DFT results

amorphous HfO₂ sandwiched between W(110) electrodes with 6.2 additional O atoms/nm², Hf atom (bonded to 6 O at 2.01 to 2.66 Å and 1 W at 2.92 Å; 2.5 Å into the amorphous HfO2 from the electrode's outer plane) in a stack / r2SCAN (remark: one small model of the interface; the stack has a lower, rebuilt form) / q_Bader(Hf) in the ground state: 2.46 e / electron gain on the core-hole atom in bands within about 1 eV of the Fermi level: 0.47
clean Cu(111), reaction SiMe3(NEt2) → C7H18NSi* + H* (by C-H scission; SiMe3(NEt2) = (diethylamino)trimethylsilane), A = 0.88 nm² per cell / rev-vdW-DF2//r2SCAN+rVV10 (remark: not checked against measurements) / adsorbed-product state energy with respect to the isolated reactants: -0.09 eV
reaction of Ga(CH₃)₃ with H₂O₂ to form Ga(CH₃)₂(OOH) and CH₄ in the gas phase / ωB97M-V//ωB97X-D3(BJ) / Eckart tunneling correction factor for the highest transition state at 100 °C: 2.9 / Eckart tunneling correction factor for the highest transition state at 200 °C: 1.9 / Eckart tunneling correction factor for the highest transition state at 300 °C: 1.5 / Eckart tunneling correction factor for the highest transition state at 400 °C: 1.4
wurtzite AlN with Mg on 16.7% of the cation sites and Si on 16.7% of the cation sites, (0001) film at -2% biaxial strain, one quasi-random Al32Mg8Si8N48 cell / PBEsol (remark: not checked against measurements) / unit-cell dimension a: 3.063 Å / unit-cell dimension along the c axis: 5.056 Å
GaN (P63mc) with Se on 2.08% of the N sites (9.2×10²⁰ cm⁻³), periodic array of neutral dopants, at the undoped r2SCAN lattice, no spin-orbit coupling / r2SCAN (remark: the same calculation in HSE06 missed its lab check) / calculated change in the gap between the host-like VBM and CBM on doping: -0.004 eV
an O vacancy near the interface of amorphous Al2O3 on amorphous In3GaZn2O8, 1.3 Å into the amorphous Al2O3 from interface 1, total charge +1, reaction: H in the O vacancy → the vacancy + H on a nearby anion / HISS + transition-state theory with a kT/h prefactor (remark: one path at one site in one model; an end point may not be fully relaxed; the reactants have a lower arrangement; not checked against measurements) / log10 of the ZPE-corrected forward rate constant in s⁻¹ at 125 °C: -7.4 / log10 of the ZPE-corrected forward rate constant in s⁻¹ at 400 °C: 1.1
AlN with 33.3% cation-site Ga doping in the layered-hexagonal (h-BN-type) phase, layers held planar, stress-free, Al₃₂Ga₁₆N₄₈ SQS supercell, one configuration / PBEsol (remark: not checked against measurements) / energy above the wurtzite phase: 316.0 meV per formula unit
OH-terminated amorphous Ta₂O₅ (4.7 OH nm⁻²), bis(dimethylamino)dimethylsilane adsorbed, 1.27 nm² supercell, gas pressure 10 Pa / transition-state theory on HSE06-D3(BJ)//r2SCAN+rVV10 (remark: not checked against measurements; one patch of a glass that a learned potential made; the slab has a lower form) / lg θeq for molecular adsorption at 250 °C, with no reactions considered: -2.3
bixbyite In2O3 (space group Ia-3), P on O's site, charge +1, C1 symmetry, local vibrational mode: the only one, mainly a stretch of O-P / HSE06 at r2SCAN's lattice (remark: its lab check passed, but had no case like this) / ω_harm: 782 cm^-1
amorphous SiO₂ with a surface OH concentration of 4.1 per nm², reaction O-H* + (O)2Si(OEt)2* → (O)3Si(OEt)* + EtOH (later ligand exchange; following O-H* + Si(OEt)4 → O-Si(OEt)3* + EtOH and then O-H* + O-Si(OEt)3* → (O)2Si(OEt)2* + EtOH; the grafted Si is bonded to two O of the surface), A = 1.45 nm² per surface cell / rev-vdW-DF2//r2SCAN+rVV10 (remark: not checked against measurements; one patch of a glass that a learned potential made) / reaction energy to separated products at the most favorable site found: 1.46 eV
clean TiN(100), reaction [C4H9S]* + W(CO)6 → [C4H9S]W(CO)5* + CO at a full inhibitor layer of butanethiol (bound by BuSH → C4H9S* + ½ H2; 5.6 per nm²), A = 1.78 nm² per cell / rev-vdW-DF2//r2SCAN+rVV10 (remark: not checked against measurements; from a constrained structure, not a true saddle; its electronic state is in doubt; the reference layer relaxed to a lower form) / barrier height measured from the adsorbed state: 5.44 eV
wurtzite GaN with 6.25% Mg and 2.08% Mo on the cation sublattice, stress-free, Ga₄₄Mg₃MoN₄₈ SQS supercell, one configuration / r2SCAN (remark: not checked against measurements) / thickness coupling coefficient kt²: 1.6 %
HCl-induced splitting of Sc(OH)F(H₂O)-OSc(OH)₂(H₂O) (Sc₂O₃ model cluster) at its Sc–O bond under aqueous conditions, etchant conc. 1 M, its parts pre-associated, 3 added explicit waters, alternate to the lowest path located, metal takes up the entering group first / ωB97M-V/C-PCM//B3LYP-D4 (remark: this method missed its lab check; the vibrations don't confirm a saddle; the metal has fewer neighbors than in many solids, so may react far more easily than its film; the metal may hold too few waters; ωB97M-V's barriers on metals are below measured ones; forms with a further bridge, which can be much lower, were left out) / Δ‡G at 25 °C (greatest increase from the reactants or any preceding local minimum): 69.5 kJ/mol
a 5-layer stack of WSe2 in AbA CaC AbA BcB CaC stacking, sites lettered from the bottom, anions in capitals / r2SCAN+rVV10 (remark: not checked against measurements) / interlayer binding energy per interface: 21.88 meV/Å²
reaction CNH* → NH* + C* on N-terminated ε-TaN(10-11) / rev-vdW-DF2 / C–N distance in the transition state, breaking bond: 2.35 Å / imaginary frequency of the transition state (magnitude, rigid slab): 310 cm^-1 / Bader charge on the adsorbate in the transition state (net): -1.73 e / change in forward activation energy on including zero-point energy: -0.07 eV
β-Si3N4(0001) with 6.0 NH2 and 6.0 NH per nm², C atom (in C9H21O3Ti; bonded to H, O and 2 C; one of 3 alike) of the adsorbed product of the step N-H* + Ti(OiPr)4 → N-Ti(OiPr)3* + iPrOH, coverage 0.67 per nm² / HSE06 ΔSCF on r2SCAN+rVV10 geometries (remark: not checked against measurements; the product may have lower forms) / core-level C 1s binding-energy shift (relative to C bonded to H, O and 2 C in gaseous Ti(OiPr)4): -1.11 eV